First-principles data

## Sc2In4AlGaN8 (space group Amm2)
PET-OMat-S (machine-learned potential) results
frequency of the highest optical mode at Γ in the computed cell: 583.9 1/cm